DFT results

asymmetric (5̄ 3̄ 4)/(3̄ 2 1) grain boundary (misorientation 31°) in θ-CuAl₂ decorated with O interstitials, site ranked 3 of 88 by stability with a machine-learned interatomic potential (1 = most stable), 0.91 solute atoms/nm²
functional: r2SCAN
remark: not checked against measurements
segregation energy relative to the most stable site in bulk CuAl₂ (negative if bound): 0.07 eV